Computed values

* Cu4Pd2Co8NiPt (I4/mmm): LDA net magnetic moment μ 0.91 μB per atom
* hexagonal perovskite BaNiO3, point defect Mn(Ni), sublattice concentration 1/12: PBEsol M_tot per cell 3 μ_B, largest local magnetic moment (spin contribution) 2.356 μ_B
* Ag2Sn3Se8 (C2/m), neutral Ag-on-Sn antisite (site 1 of 2), 26-atom cell: PBEsol average outward displacement of the defect's nearest neighbors -0.017 Å, maximum change in position of a host atom 0.609 Å
* MnAu12Ag3 (P4/mmm): LDA (remark: doubtful) DOS within ~0.4 eV of E_F 0.358 states/eV per atom
* vanadium sulfide V5S8 (C2/m, monoclinic), point defect Sc(V) (site 1 of 3), sublattice concentration 1/10: optPBE-vdW DOS within ~0.4 eV of E_F 0.644 states/eV per atom, near-E_F spin polarization 10.16 %, M_tot per cell 1.391 μ_B, largest local magnetic moment (spin contribution) 1.534 μ_B
* lanthanum selenide LaSe2 (P21/c, monoclinic): vdW-DF-cx (remark: doubtful: it includes the strain energy of another functional's geometry) formation energy per atom -1.86 eV/atom
* zirconium selenide ZrSe (P4/nmm, tetragonal): SOGGA mean atomic volume 19.4 Å3/atom
* ScRuFe2C (P4/mmm), neutral Ru vacancy, 30-atom cell: r2SCAN average outward displacement of the defect's nearest neighbors -0.176 Å, maximum change in position of a host atom 0.283 Å
* Mg2Cu2HfSiO8 (C2/m): PBEsol (remark: doubtful: the cell and its end members may not have kept one structure) mixing enthalpy with respect to Imma MgCuHfO4 and Imma MgCuSiO4 36.03 meV per atom
* intermetallic Rh3Co4 (R3m, rhombohedral): PBEsol DOS within ~0.4 eV of E_F 1.337 states/eV per atom, near-E_F spin polarization -24.97 %, largest local magnetic moment (spin contribution) 1.786 μ_B
* Au (Fm-3m, cubic), point defect Si(Au), sublattice concentration 1/27: r2SCAN DOS within ~0.4 eV of E_F 0.304 states/eV per atom
* lanthanum aluminum oxide LaAlO3 (I4/mcm, tetragonal): HSE06 calculated largest spacing between adjacent energy levels near the Fermi level 4.971 eV, calculated energy gap between occupied and unoccupied states 4.971 eV [experiment: LaAlO3 (perovskite): band gap 5.6 eV (d-state bandgap)]
* scandium niobium germanide ScNbGe (I4/mmm, tetragonal), (001) slab, t_film = 22.2 Å: WC DOS within ~0.2 eV of E_F 0.944 states/eV per atom
* intermetallic Co2Ni3Al2(100) slab (C2/m, monoclinic), t_film = 3.7 Å: AM05 (remark: doubtful: it includes the strain energy of another functional's geometry) surface energy 2.80 J/m^2
* titanium sulfide TiS2, sheet: GFN1-xTB (tight binding) DOS within ~0.4 eV of E_F 0.744 states/eV per atom
* zirconium tantalum aluminum carbide Zr3Ta3Al2C4 (P3m1, trigonal), neutral point defect Al(Ta) (site 2 of 3), 36-atom supercell: r2SCAN average outward displacement of the defect's nearest neighbors 0.014 Å, maximum change in position of a host atom 0.055 Å